DFT results

Compound  Symmetry  System  Functional  Remark  Result
monoclinic PtGeS4  No. 12  -  r²SCAN and r²SCAN+rVV10  -  static dielectric constant ε_0 13.7
monoclinic CoMn2SiO4  No. 8  -  r²SCAN+U  -  Co-projected mean phonon frequency 150 cm⁻¹; Mn-projected mean phonon frequency 175 cm⁻¹; Si-projected mean phonon frequency 557 cm⁻¹; O-projected mean phonon frequency 452 cm⁻¹
monoclinic Gd11Y5O24  No. 5  calculated at 300 K  r2SCAN meta-GGA  -  a-axis lattice thermal conductivity 9.1 W/mK; b-direction phonon thermal conductivity k_ph 9.6 W/mK; κ_L along c 9.7 W/mK
rhombohedral Cs2Cd(SeO3)2  No. 166  calculated at 300 K  r2SCAN meta-GGA  -  κ_L along a in a single 100 nm grain 1.3 W/mK; lattice thermal conductivity along the b axis within a single 100 nm grain 1.3 W/mK; c-axis κ_ph within one 100 nm crystallite 0.65 W/mK
NaIn  Fd-3m  -  r²SCAN + spin-orbit coupling  The undoped crystal's own electrons and holes change the coefficient by 10 μV/K or more up to 10²¹ per cm³ at 300 K, up to 10²¹ at 600 K and up to 10²¹ at 900 K, and the second set's often at heavier doping and lower temperature too. Those values, of which some even have their sign reversed, hang on the overlap, and on giving electrons and holes the same relaxation time. r2SCAN can close a real gap. HSE06 gives these bands no gap  S (undoped, τ ∝ 1/DOS, 300 K) 10 μV/K; S (undoped, τ ∝ 1/DOS, 600 K) 17 μV/K; S (undoped, τ ∝ 1/DOS, 900 K) 18 μV/K
monoclinic MgSb2S4  No. 12  -  r²SCAN+rVV10  -  root-mean-square displacement of sulfur atoms along a at 298 K 0.120 Å; rms displacement u_rms of S along [010] at T = 298 K 0.103 Å; rms vibrational amplitude of sulfur in the c direction at 298 K 0.116 Å
tetragonal Al2WO6  No. 136  electron transport  r²SCAN + spin-orbit coupling  -  max. power factor/τ (T = 300 K) 5.1 ×10¹⁰ W/(m K² s); max. power factor/τ (T = 600 K) 14 ×10¹⁰ W/(m K² s); max. power factor/τ (T = 900 K) 22 ×10¹⁰ W/(m K² s)
HfGeTe4  Cmc21  holes  r²SCAN + spin-orbit coupling  The undoped crystal's own electrons and holes change the coefficient by 10 μV/K or more up to 10¹⁸ per cm³ at 600 K and up to 10¹⁹ at 900 K, and the second set's often at heavier doping and lower temperature too. Those values hang on the gap, and on giving electrons and holes the same relaxation time. r2SCAN usually makes a gap too narrow. HSE06 gives these bands a gap of 0.64 eV  max. power factor/τ (T = 300 K) 4.4 ×10¹⁰ W/(m K² s); max. power factor/τ (T = 600 K) 12 ×10¹⁰ W/(m K² s); max. power factor/τ (T = 900 K) 20 ×10¹⁰ W/(m K² s)
MgGeSb2  I-42d  at 300 K  r²SCAN+rVV10  -  third-order force as a percentage of the second-order force for classical thermal displacements 19; four-phonon share of heat-carrying phonon scattering in per cent 17; percentage of κ_lat carried by phonon coherences 1
monoclinic Na2Cd3Br8  No. 12  calculated at 300 K  r²SCAN+rVV10  -  frequency below which phonons contribute 50% of κ_L in 100 nm grains 25 cm⁻¹; frequency below which phonons contribute 90% of κ_L in 100 nm grains 80 cm⁻¹
Sr4BiPO  I4mm  -  r²SCAN+rVV10  -  Sr RMS displacement per axis at 0 K 0.047 Å; Bi RMS displacement per axis at 0 K 0.036 Å; P RMS displacement per axis at 0 K 0.058 Å; O RMS displacement per axis at 0 K 0.060 Å
monoclinic SrZrGeO5  No. 15  electron transport  r²SCAN + spin-orbit coupling  -  max. power factor/τ (T = 300 K) 3.0 ×10¹⁰ W/(m K² s); max. power factor/τ (T = 600 K) 7.8 ×10¹⁰ W/(m K² s); max. power factor/τ (T = 900 K) 13 ×10¹⁰ W/(m K² s)
monoclinic CuAlTe2 (copper aluminum ditelluride)  No. 6  hole carriers  HSE06 + spin-orbit coupling  -  maximum power factor divided by relaxation time at 300 K with a Seebeck coefficient magnitude of at least 100 μV/K 3.4 ×10¹⁰ W/(m K² s); maximum power factor divided by relaxation time at 600 K with a Seebeck coefficient magnitude of at least 100 μV/K 23 ×10¹⁰ W/(m K² s)
NiGa2CrO6  C2/c  at 300 K  r²SCAN+U  -  a-axis lattice thermal conductivity 16 W/mK; b-direction phonon thermal conductivity k_ph 16 W/mK; κ_L along c 24 W/mK
tetragonal Ba3Bi2O6  No. 139  -  r2SCAN meta-GGA  -  ΔE_f -2.18 eV per atom
hexagonal La2Si3O9  No. 176  -  r2SCAN meta-GGA  -  La-projected mean phonon frequency 130 cm⁻¹; Si-projected mean phonon frequency 591 cm⁻¹; O-projected mean phonon frequency 482 cm⁻¹